tetragonal Ba3Dy2O5Cl2 [I4/mmm] by r²SCAN -> electric field gradient (EFG) Vzz at chlorine nuclei 1.01 ×10²¹ V/m², η of the EFG at Cl 0.00, absolute value of the nuclear quadrupole coupling constant of chlorine 2.00 MHz, Cl NQR frequency ν_NQR (highest line) 1.00 MHz
orthorhombic Pd6ZnAl5 [Immm] by r²SCAN -> electric field gradient (EFG) Vzz at zinc nuclei 0.22 ×10²¹ V/m², η of the EFG at Zn 0.82, absolute value of the nuclear quadrupole coupling constant of zinc 0.663 MHz, Zn NQR frequency ν_NQR (highest line) 0.181 MHz
monoclinic Na2HfSeS2 [C2/m] by r²SCAN -> electric field gradient (EFG) Vzz at hafnium nuclei 2.53 ×10²¹ V/m², η of the EFG at Hf 0.06, absolute value of the nuclear quadrupole coupling constant of hafnium 206 MHz, Hf NQR frequency ν_NQR (highest line) 44.2 MHz, electric field gradient (EFG) Vzz at selenium nuclei -5.50 ×10²¹ V/m², η of the EFG at Se 0.33
hexagonal Ca6FeN5 [P6_3/mcm] by r²SCAN -> electric field gradient (EFG) Vzz at calcium nuclei 3.86 ×10²¹ V/m², η of the EFG at Ca 0.20, absolute value of the nuclear quadrupole coupling constant of calcium 3.81 MHz, Ca NQR frequency ν_NQR (highest line) 0.814 MHz, electric field gradient (EFG) Vzz at iron nuclei -7.29 ×10²¹ V/m², η of the EFG at Fe 0.29